a Si vacancy near the interface of pseudomorphic Si0.5Ge0.5 on Si(001), 2.1 Å into the Si0.5Ge0.5 from interface 1, at a site bonded to 2 Ge + 2 Si
functional: HSE06
remark: one site in one model
net spin moment, q = -1: 1 μB
shortest interatomic distance across the vacant site, Si-Ge, for charge state q = -1: 2.80 Å
highest Hirshfeld atomic spin density, on Si, q = -1: 0.27 μB